optB88-vdW//r²SCAN+rVV10 gives the reaction RuCpEt(CO)2 → Ru(C5H5)Et(CO)* + CO* (RuCpEt(CO)2 = dicarbonyl(cyclopentadienyl)(ethyl)ruthenium) at a full inhibitor layer of butanethiol (bound by BuSH → C4H9S* + ½ H2; 5.6 per nm²) on bare TiN(100) (1.78 nm² cell) (remark: not checked against measurements; a structure isn't fully relaxed; from a constrained structure, not a true saddle; its electronic state is in doubt; other bonds change too; the reference layer relaxed to a lower form) an activation barrier from the adsorbed state of 5.69 eV.
transition-state theory on r²SCAN+rVV10 predicts that the reaction C3H9OSi* + H* → C3H10OSi at a full inhibitor layer of (dimethylamino)trimethylsilane (bound by SiMe3(NMe2) + H* → SiC3H9* + C2H7N; 3.1 per nm²) on hydroxylated monoclinic HfO2(-111), with 2.3 terminal OH and 2.3 bridging OH per nm² (1.31 nm² cell) (remark: this method missed its lab check on layers' densities and losses) has a k_B T² d ln k_des/dT for the gaseous product at 250 °C of 1.19 eV, a log10 of the prefactor of desorption of the gaseous product in s⁻¹ at 250 °C of 18.3 and a log10[k_des(product) (s⁻¹)] at 250 °C of 6.8.
optB88-vdW//r²SCAN+rVV10 predicts that the reaction O-[C3H9Si]* + Ir(MeCp)(chd) → O-Ir(chd)* + [C3H9Si]MeCp (Ir(MeCp)(chd) = (1,3-cyclohexadiene)(methylcyclopentadienyl)iridium) at a full inhibitor layer of (dimethylamino)trimethylsilane (bound by SiMe3(NMe2) + H* → SiC3H9* + C2H7N; 2.8 per nm²) on amorphous SiO₂ with 4.1×10¹⁴ OH/cm² (1.45 nm² supercell) (remark: not checked against measurements; from a constrained structure, not a true saddle; one patch of a glass that a learned potential made; the slab has a lower form) has a transition-state energy relative to the separated reactants of 3.62 eV and an activation barrier from the adsorbed state of 4.46 eV.
r²SCAN+rVV10 gives the reaction [C4H9S]* + HfCp2Me2 → Me* + [C4H9S]Hf(C5H5)2Me (HfCp2Me2 = bis(cyclopentadienyl)dimethylhafnium) at a full inhibitor layer of butanethiol (bound by BuSH → C4H9S* + ½ H2; 5.7 per nm²), less one molecule per cell, on bare ruthenium(0001) (1.57 nm² supercell) (remark: not checked against measurements; a higher saddle may lie on the way; from a constrained structure, not a true saddle) a transition-state energy relative to the separated reactants of 2.31 eV and an activation barrier from the adsorbed state of 2.97 eV.
r²SCAN+rVV10 gives the reaction C6H5S* + H2 → PhSH + H* at a full inhibitor layer of benzenethiol (bound by PhSH → C6H5S* + ½ H2; 2.0 per nm²) on bare tungsten(110) (1.48 nm² supercell) (remark: this method missed its lab check on layers' densities and losses) a reaction energy to the adsorbed products, relative to the separated reactants of 1.11 eV, a reaction energy between isolated reactants and isolated products of 3.94 eV and an energy cost of desorbing the volatile by-product of 2.82 eV.
transition-state theory on rev-vdW-DF2//r²SCAN+rVV10 predicts that the reaction [C6H6N]* + MoCl5 → Cl* + [C6H6N]MoCl4 at a full inhibitor layer of aniline (bound by aniline + OH* → C6H6N* + H2O; 3.8 per nm²) on Ru(0001) surface covered by disordered RuO₂ with 3.8 OH/nm² (Ru native-oxide model) (1.57 nm² periodic slab, gas held at 10 Pa) (remark: not checked against measurements; a structure isn't fully relaxed; from a constrained structure, not a true saddle; its electronic state is in doubt; one patch of a glass that a learned potential made; the adsorbed precursor is ionized, so this holds only at about one per cell; with estimated vibrations) has an Arrhenius activation energy of the reaction from the adsorbed state at 400 °C of 1.17 eV and a log10[k(400 °C)/s⁻¹] for the adsorbed precursor state reacting of 2.3.
transition-state theory on rev-vdW-DF2//r²SCAN+rVV10 predicts that the reaction [C6H6N]* + Ta(NtBu)(NMe2)3 → NMe2* + [C6H6N]Ta(NtBu)(NMe2)2 (Ta(NtBu)(NMe2)3 = (tert-butylimido)tris(dimethylamido)tantalum) at a full inhibitor layer of aniline (bound by aniline → C6H6N* + ½ H2; 5.4 per nm²) on bare Cu(111) (1.48 nm² cell, gas at 10 Pa) (remark: not checked against measurements; a surface atom is drawn up, over an unknown barrier; an inhibitor lifts off the surface, over an unknown barrier; from a constrained structure, not a true saddle; the products lie above the transition state; with estimated vibrations) has a lg(r_net / s⁻¹) per site, competing pathways excluded, T = 150 °C of -17.2, a lg(r_net / s⁻¹) per site, competing pathways excluded, T = 250 °C of -14.6 and a lg(r_net / s⁻¹) per site, competing pathways excluded, T = 350 °C of -13.0.
transition-state theory on rev-vdW-DF2//r²SCAN+rVV10 predicts that MoO2Cl2 adsorbed on a full inhibitor layer of butanethiol (bound by BuSH + NH2* → C4H9S* + NH3; 3.4 per nm²), less one molecule per cell, on Si(100)-(2×1), with one NH2 and one H on each dimer, and every NH2 on the same side of the row (1.18 nm² cell, gas at 10 Pa) (remark: not checked against measurements; with estimated vibrations) has a lg θ_eq for molecular adsorption at 400 °C, with no reactions considered of -4.5.